Simulation summary

At the PET-OMAD-S (machine-learned potential) level, V3Mo [Fm-3m, #225] shows a formation energy from the elements of -0.08 eV per atom. According to PET-OMAD-S (machine-learned potential), BaZn2AgGa [I4mm, #107] has a Debye temperature from elastic wave velocities of 181.4 K. At the PBEsol level, Ge2N2O [I4/mmm, #139] (remark: without LO-TO splitting) shows a highest Γ-point phonon frequency of 931 1/cm. At the r²SCAN level, In7SnPb [P312, #149] shows a D_calc of 7.706 g/cm³, an avg. NN distance rNN of 3.303 angstrom, a length of lattice vector a of 5.900 angstrom, a cell length c of 8.074 angstrom, a mean separation ⟨d⟩ between tin and its 12 closest neighbors of 3.372 angstrom and a mean separation ⟨d⟩ between lead and its 12 closest neighbors of 3.383 angstrom. According to HSE06, Ga2AlPAs2 [I-4m2] (+1.6% biaxial strain in the (001) plane) has a computed energy band gap of 1.93 eV. According to vdW-DF, NaK2I3 [P-3m1, #164] has a mean atomic volume of 43.0 Å3/atom. At the HSE06 level, Ag2Ga2STe3 [C2, #5] (external pressure of 1.5 GPa) shows a mean atomic volume of 27.5 Å3/atom. According to HSE06, Nb2VMo [F-43m, #216] has a density of electronic states g(E) within roughly 0.2 eV on either side of the Fermi level of 0.903 states/eV per atom and a mean magnitude of the group velocity on the Fermi surface of 6.274 10⁵ m/s. At the r²SCAN level, Ca2Zn3Se5 [R3m] shows a me* of 0.18 m₀. According to rVV10, ZrSnS4 [P2/m, #10] has a mean atomic volume of 23.5 Å3/atom. At the PBEsol level, MgLuNO [P4/mmm, #123] (lattice parameters set to MgScNO values) (remark: doubtful: the gap is so narrow that the bands may be crossed or inverted) shows a computed energy band gap of 0.14 eV. According to LDA, PdAuO2 [P2/m, #10] has a mean atomic volume of 13.2 Å3/atom.